| crystal | space group | system | measured | method | EA [eV] |
|---|---|---|---|---|---|
| CsHg2GaTe4 | No. 23 | (001) slab, 14.1 Å thin film | - | r2SCAN meta-GGA | 3.7 |
| Rb2HOCl | No. 11 | (010) slab, 8.8 Å thin film | - | DFT (PBEsol) | 1.5 |
| CaPb2Te3 | No. 71 | (010) slab, 16.0 Å thin film | - | DFT (PBEsol) | 3.5 |
| LiScI4 | No. 12 | sheet, 2L | - | HSE06+D3 | 4.1 |
| K2NaCrH6 | Fm-3m | (110) surface, 8.5 Å film | - | r2SCAN meta-GGA | 2.3 |
| NaIO3 | No. 62 | (100) slab, 9.6 Å thin film | - | DFT (PBEsol) | 3.5 |
| Cd2SeTe | Cm | (010) surface, 4.5 Å film | - | r2SCAN meta-GGA | 3.4 |
| MgZrN2 | - | (001) film, approximately 11 Å in thickness, {11-20}-oriented with respect to the parent hexagonal axes | - | DFT-LDA | 2.0 |
| MgTl2SiTe4 | No. 121 | (100) slab, 4.2 Å thin film | - | r²SCAN+SOC | 4.5 |
| MgI2 | No. 156 | sheet, 4L | - | HSEsol | 2.6 |
| ZnTe | F-43m | (110) surface, 4.3 Å film | ZnTe (F-43m): electron affinity 3.5 eV (300 K) | LAK | 2.8 |
| CdHfF6 | No. 225 | (001) slab, 12.6 Å thin film | - | HSE06 hybrid DFT | 3.8 |